Simulation summary

At the DFT (r2SCAN) level, an O atom (bonded to 2 Ga and 1 Zn; 2.37 Å from the defect) at an O vacancy holding two H (charge +2; as one H on metal and a hydroxyl; the missing O was bonded to 1 In and 2 Ga; nearest metals Ga at 1.7 Å, In at 2.2 Å, Ga at 2.5 Å, Zn at 3.0 Å and Ga at 3.5 Å) in low-density a-InGaZnO$_4$ (ρ = 5.53 g/cm³) (remark: such values missed their lab check; a learned potential made the glass) shows a ¹⁷O C_Q of 4.77 MHz and an electric field gradient asymmetry parameter of 0.81.